DFT results

PBE0@PBE predicts that a sheet of Pb2TeSe has an IP of 4.96 eV.
PBEsol predicts that thortveitite-type Cd2As2O7 (C2/m) has a calculated E_gap of 1.39 eV.
PET-OMat-S (machine-learned potential) gives a neutral Ge interstitial in SnSi6Ge7 (Cm) (42-atom cell, from the pure elements) an E_form of 2.47 eV.
LDA gives corundum-type In₂O₃ (R3̄c) a formation energy of -1.93 eV atom⁻¹. Experiment gives it a formation enthalpy of -925.92 kJ/mol (α, 298 K).
PBE gives the (001) facet of AgZr₂ (I4/mmm) (12.1 Å thick film) a calculated E_gap of 0.00 eV.
PBE predicts that the (001) facet of rock-salt LaAs (6.2 Å thick film) (remark: doubtful) has a workfunction of 3.33 eV.
TPSS gives the (100) facet of ordered Zr₀.₅Ti₀.₅O₂ (Pmma) (7.8 Å thick film) an IP of 6.68 eV.
PBE gives the (100) facet of AlGaO₃ (Pmn2₁) (9.2 Å thick film) (remark: doubtful: the cells may differ in a second way, such as a distortion that only some of them made, so their differences needn't come from the stated change) an electron affinity χ of 4.24 eV.
HSE06+D3(BJ)-ATM predicts that the (100) surface of LiLaTiO4 (P4/nmm) (7.5 Å film) has an electron affinity χ of 1.52 eV.
PBEsol predicts that a neutral N vacancy (next to 4 B) in AlB2N2P (Imm2) (30-atom cell, from the pure elements) has an E_form of 4.16 eV.
revPBE predicts that ordered AlP₀.₅As₀.₅ (R3m) has a me* of 0.33 m0.
rev-vdW-DF2 predicts that Bi_Te (site 1 of 3) in ordered W₀.₅Mo₀.₅S₀.₅Te₁.₅ (P3m1) (site fraction 1/12) has an energy of substitution of 1.28 eV.
PBEsol predicts that Ge_Bi in Li₆SbBi (R3̄m) (biaxially strained by -0.5% in the (0001) plane ({111} in cubic notation), substituted fraction 1/4) (remark: doubtful) has a M_tot per cell of 0.492 Bohr magnetons and a maximum atom-resolved spin moment of 0.035 Bohr magnetons.
LDA predicts that a nanosheet of TiPbCl₃I₃ (P3) (1 ML) has an IP of 6.44 eV.
PBE predicts that Bᵢ× in WGeSi (I4mm) (vs. pure elements, 27 atoms/cell) (remark: doubtful: it includes the strain energy of another functional's geometry) has an E_form of 3.58 eV.
PBE gives the (010) facet of Sn₂CuAu (Imm2) (5.3 Å thick film) a workfunction of 4.42 eV.